DFT results

| Crystal | Space group | Functional | Remark | Result |
|---|---|---|---|---|
| Cr4InGaN2 | P-6m2 | r2SCAN | - | net moment 0.0 μB/atom |
| LiMoO2 | C2/m | r2SCAN+U | - | hole mass (at 5° from a) 2.9 m_e; hole mass (along b) 6.3 m_e; hole mass (at 5° from the normal to the ab plane) 15 m_e |
| rhombohedral La4Ce3AcN8 | R-3m | r2SCAN | - | electrons per atom (filled shells, Ce 4f) 1.0; band centre from the Fermi level (filled shells, Ce 4f) -0.91 eV; electrons per atom (filled shells, Ac 6d) 1.4; band centre from the Fermi level (filled shells, Ac 6d) -2.44 eV; electrons per atom (filled shells, Ac 5f) 0.4; band centre from the Fermi level (filled shells, Ac 5f) -2.40 eV |
| hexagonal ScMgGa | P63/mmc | r2SCAN | - | shear modulus 50.9 GPa; Young's modulus 123 GPa; Poisson ratio 0.21; density 3.93 g/cm³; hydrostatic bulk modulus 69.2 GPa; universal anisotropy index 0.13 |
| BaNiZn3 | Cmcm | r2SCAN | - | volume 20 Å³/atom |
| cubic Ce4Rh12Si | Im-3m | r2SCAN | - | mean Bader basin volume (Ce) 16.7 Å³; mean Bader basin volume (Rh) 17.1 Å³; mean Bader basin volume (Si) 8.3 Å³ |
| triclinic NbTeS4 | P-1 | r2SCAN+rVV10 | - | band centre from the valence band top (filled shells, S 3p) -3.67 eV |
| monoclinic KCeVWO6 | Cm | HSE06 | - | calculated least direct gap 1.43 eV |
| orthorhombic Sc2Pd8Si | Immm | r2SCAN | - | mean Bader charge (Sc) 1.65 e; mean Bader charge (Pd) -0.55 e; mean Bader charge (Si) 1.11 e |
| monoclinic Mg4Pd4Si3 | C2/c | r2SCAN | - | mean Bader basin volume (Mg) 6.2 Å³; mean Bader basin volume (Pd) 25.2 Å³; mean Bader basin volume (Si) 18.9 Å³ |
| tetragonal Cs4RbPu3O12 | I4/mmm | r2SCAN+U | - | electrons per atom (filled shells, Pu 5f) 4.8; band centre from the valence band top (filled shells, Pu 5f) -1.87 eV; electrons per atom (filled shells, O 2p) 4.6; band centre from the valence band top (filled shells, O 2p) -2.33 eV |
| monoclinic KPuO2(NO3)3 | C2/c | r2SCAN shifted to the HSE06 gap | - | refractive index at 589 nm (at 32° from a) 1.63; refractive index at 589 nm (at 58° from c) 1.77; refractive index at 589 nm (along b) 1.78 |
| tetragonal HfNb2Al4 | I4/mmm | r2SCAN | metallic, and in good metals electrons carry most of the heat | bulk over shear modulus 1.50; longitudinal sound speed 6.39 km/s; transverse sound speed 3.79 km/s; mean sound speed 4.20 km/s; Debye temperature 482 K; minimum lattice thermal conductivity 1.2 W/(m K) |
| alpha-triniobium octabromide | - | r2SCAN+rVV10 | - | mean electron mass 6.00 m_e |
| tetragonal La2AuZn3Ge4 | P-4m2 | r2SCAN | - | electrons per atom (filled shells, La 5d) 2.2; band centre from the Fermi level (filled shells, La 5d) -3.17 eV; electrons per atom (filled shells, La 4f) 0.2; band centre from the Fermi level (filled shells, La 4f) -1.77 eV; electrons per atom (filled shells, Au 5d) 9.6; band centre from the Fermi level (filled shells, Au 5d) -5.42 eV |
| monoclinic Ca5AgCl12 | C2/m | r2SCAN+rVV10 | - | energy above hull 47 meV/atom; cohesive energy 4.06 eV/atom; density 2.52 g/cm³ |
| monoclinic CoFe(PO4)2 | P21/m | HSE06 | - | sizes of the largest moments within atomic spheres (Fe) 4.02 μB; sizes of the largest moments within atomic spheres (Co) 3.05 μB; sizes of the largest moments within atomic spheres (O) 0.14 μB |
| orthorhombic LaAgAl | Imm2 | r2SCAN | - | shear modulus 27.1 GPa; Young's modulus 71.0 GPa; Poisson ratio 0.31; density 6.26 g/cm³; hydrostatic bulk modulus 62.2 GPa; universal anisotropy index 0.52 |
| tetragonal Ag2CdGeS4 | I-42m | r2SCAN | - | hole mass (in the ab plane) 1.1 m_e; hole mass (along c) 1.0 m_e |
| hexagonal Hf6IrIn2 | P-62m | r2SCAN | - | states at the Fermi level 0.87 per eV per atom |
| Na6MnS4 | P63mc | r2SCAN | - | net moment 0.0 μB/atom |
| tetragonal La2Rh3SnGe4 | P-4m2 | r2SCAN | - | states at the Fermi level per eV per atom of its element (Ge 4p) 0.26 |
| tetragonal CaBi | P4/mmm | r2SCAN+rVV10 | - | reflectance (450 nm) 27 %; reflectance (550 nm) 64 %; reflectance (633 nm) 74 %; reflectance (650 nm) 74 % |
| tetragonal ZnRuTeO6 | P42nm | r2SCAN | - | mean electron mass 3.80 m_e |